With HSE06 with spin–orbit coupling, we obtain for electrons in Sn2Pd2NbY [No. 31] a Seebeck coefficient at 900 K and a carrier concentration of 1e+18 cm⁻³ of -152 uV/K, a Seebeck coefficient at 900 K and a carrier concentration of 1e+19 cm⁻³ of -313 uV/K, a Seebeck coefficient at 900 K and a carrier concentration of 1e+20 cm⁻³ of -282 uV/K and a Seebeck coefficient at 900 K and a carrier concentration of 1e+21 cm⁻³ of -116 uV/K. Calculations on electrons in CaZnOS (calcium zinc oxysulfide) [No. 186] with r2SCAN with spin–orbit coupling yield a Seebeck coefficient at 900 K and a carrier concentration of 1e+18 cm⁻³ of -481 uV/K, a Seebeck coefficient at 900 K and a carrier concentration of 1e+19 cm⁻³ of -286 uV/K and a Seebeck coefficient at 900 K and a carrier concentration of 1e+20 cm⁻³ of -120 uV/K. Calculations on electrons in Ba4Bi3SbO12 [C2/m] with HSE06 with spin–orbit coupling yield a Seebeck coefficient at 900 K and a carrier concentration of 1e+18 cm⁻³ of -621 uV/K, a Seebeck coefficient at 900 K and a carrier concentration of 1e+19 cm⁻³ of -427 uV/K, a Seebeck coefficient at 900 K and a carrier concentration of 1e+20 cm⁻³ of -241 uV/K and a Seebeck coefficient at 900 K and a carrier concentration of 1e+21 cm⁻³ of -79 uV/K. With r2SCAN with spin–orbit coupling, we obtain for electrons in AuLa4LiO8 [No. 65] a Seebeck coefficient at 900 K and a carrier concentration of 1e+18 cm⁻³ of -696 uV/K, a Seebeck coefficient at 900 K and a carrier concentration of 1e+19 cm⁻³ of -497 uV/K, a Seebeck coefficient at 900 K and a carrier concentration of 1e+20 cm⁻³ of -299 uV/K and a Seebeck coefficient at 900 K and a carrier concentration of 1e+21 cm⁻³ of -106 uV/K. With r2SCAN with spin–orbit coupling, we obtain for electrons in Hg3SiS2F6 [No. 164] a Seebeck coefficient at 900 K and a carrier concentration of 1e+18 cm⁻³ of -597 uV/K, a Seebeck coefficient at 900 K and a carrier concentration of 1e+19 cm⁻³ of -399 uV/K, a Seebeck coefficient at 900 K and a carrier concentration of 1e+20 cm⁻³ of -208 uV/K and a Seebeck coefficient at 900 K and a carrier concentration of 1e+21 cm⁻³ of -63 uV/K. Calculations on holes in HgAg2SI2 [No. 36] with HSE06 with spin–orbit coupling yield a Seebeck coefficient at 900 K and a carrier concentration of 1e+18 cm⁻³ of 726 uV/K, a Seebeck coefficient at 900 K and a carrier concentration of 1e+19 cm⁻³ of 528 uV/K, a Seebeck coefficient at 900 K and a carrier concentration of 1e+20 cm⁻³ of 332 uV/K and a Seebeck coefficient at 900 K and a carrier concentration of 1e+21 cm⁻³ of 151 uV/K. With HSE06 with spin–orbit coupling, we obtain for electrons in HfSnSi2O7 [C2] a Seebeck coefficient at 900 K and a carrier concentration of 1e+18 cm⁻³ of -679 uV/K, a Seebeck coefficient at 900 K and a carrier concentration of 1e+19 cm⁻³ of -481 uV/K, a Seebeck coefficient at 900 K and a carrier concentration of 1e+20 cm⁻³ of -286 uV/K and a Seebeck coefficient at 900 K and a carrier concentration of 1e+21 cm⁻³ of -114 uV/K. Calculations on electrons in Sn2Sr5P6 [No. 55] with HSE06 with spin–orbit coupling yield a Seebeck coefficient at 900 K and a carrier concentration of 1e+18 cm⁻³ of -507 uV/K, a Seebeck coefficient at 900 K and a carrier concentration of 1e+19 cm⁻³ of -325 uV/K and a Seebeck coefficient at 900 K and a carrier concentration of 1e+20 cm⁻³ of -166 uV/K.